formula & space group & theory & bulk over shear modulus & longitudinal sound speed [km/s] & transverse sound speed [km/s] & mean sound speed [km/s] & Debye temperature [K] & minimum lattice thermal conductivity [W/(m K)] \\
\hline
Ga$_{2}$O$_{5}$Ti & C2/c & r²SCAN & 2.49 & 7.83 & 4.00 & 4.49 & 617 & 1.9 \\